Cu(CH3C(O)CHC(CH2)O) adsorbed on Al/Cu-terminated η2-CuAl(001) (axes b < c < a) by rev-vdW-DF2 → max. C-O bond length (adsorbate) 1.34 angstrom
Rh(acac)(cod) adsorbed on Rh(211) precovered with 5.6 CH3 per nm², 1.78 nm² cell, acac: acetylacetonate, cod: 1,5-cyclooctadiene by rev-vdW-DF2 → max. C-O bond length (adsorbate) 1.35 angstrom, max. Rh-C bond length (adsorbate) 2.23 angstrom, intramolecular C–H bond length of the adsorbed species 1.16 angstrom